First-principles data

Within r²SCAN, Mg2Rh in I4/mmm is found to have a cell volume per atom of 16.8 Å^3/atom.
Within HSE06, triclinic GaTi4VO12 in No. 1 is found to have a theoretical bandgap energy of 3.00 eV.